tetragonal FeMg2Sc2 (I4/mmm) | r²SCAN | resistivity times mean free path along worst axis 97.8 ×10⁻¹⁶ Ω m²
Y2IrAuGa4 (Amm2) | r²SCAN | resistivity times mean free path along worst axis 29.1 ×10⁻¹⁶ Ω m²
tetragonal Ge3Ir4VY2 (P-4m2) | r²SCAN | resistivity times mean free path along worst axis 113 ×10⁻¹⁶ Ω m²
monoclinic Mo2Nb5W5 (C2/m) | r²SCAN | resistivity times mean free path along worst axis 10.2 ×10⁻¹⁶ Ω m²
tetragonal FeGe4La2Mn3 (P-4m2) | r²SCAN | resistivity times mean free path along worst axis 300 ×10⁻¹⁶ Ω m²
Rh2VIn (I4/mmm) | r²SCAN | resistivity times mean free path along worst axis 24.8 ×10⁻¹⁶ Ω m²
orthorhombic CaGe4Sr (Immm) | r²SCAN | resistivity times mean free path along worst axis 29.1 ×10⁻¹⁶ Ω m²
orthorhombic CuPdScY (Amm2) | r²SCAN | resistivity times mean free path along worst axis 24.5 ×10⁻¹⁶ Ω m²
tetragonal AgLa4Mg (P4/mmm) | r²SCAN | resistivity times mean free path along worst axis 27.9 ×10⁻¹⁶ Ω m² | spin polarisation of current 7 %
tetragonal Ti7Zn (I4/mmm) | r²SCAN | resistivity times mean free path along worst axis 30.8 ×10⁻¹⁶ Ω m²
rhombohedral P3SeTe4Y8 (R-3m) | r2SCAN+rVV10 | resistivity times mean free path along worst axis 55.6 ×10⁻¹⁶ Ω m²
monoclinic BiSc4Se2Te (P2/m) | r²SCAN | resistivity times mean free path along worst axis 36.1 ×10⁻¹⁶ Ω m²
tetragonal Ca2GeRh2Si (P4mm) | r²SCAN | resistivity times mean free path along worst axis 19.6 ×10⁻¹⁶ Ω m²
monoclinic Bi3C3Sc4Y2 (C2/c) | r²SCAN | resistivity times mean free path along worst axis 203 ×10⁻¹⁶ Ω m²
monoclinic IrSr6Zn (C2/m) | r2SCAN+rVV10 | resistivity times mean free path along worst axis 35.2 ×10⁻¹⁶ Ω m²
tetragonal CoNPdSr2 (P4/mmm) | r²SCAN | resistivity times mean free path along worst axis 166 ×10⁻¹⁶ Ω m²
tetragonal Mg3Pt2Rh (P4/mmm) | r²SCAN | resistivity times mean free path along worst axis 19.1 ×10⁻¹⁶ Ω m²
hexagonal AgNbSe2 (P63/mmc) | r²SCAN | resistivity times mean free path along worst axis 126 ×10⁻¹⁶ Ω m²
monoclinic B2Ir2Rh (P21/m) | r²SCAN | resistivity times mean free path along worst axis 13.4 ×10⁻¹⁶ Ω m²
tetragonal Cu2InSr5 (I4/mcm) | r²SCAN | resistivity times mean free path along worst axis 39.3 ×10⁻¹⁶ Ω m²
Sr2PdAu3Ga4 (P-4m2) | r²SCAN | resistivity times mean free path along worst axis 32.2 ×10⁻¹⁶ Ω m²
orthorhombic Ba2NZn (Pnma) | r2SCAN+rVV10 | resistivity times mean free path along worst axis 47.7 ×10⁻¹⁶ Ω m²
Hf2TaZn (P4/mmm) | r²SCAN | resistivity times mean free path along worst axis 27.9 ×10⁻¹⁶ Ω m²
triclinic Ge13PPdSi17 (P1) | r²SCAN | resistivity times mean free path along worst axis 324 ×10⁻¹⁶ Ω m²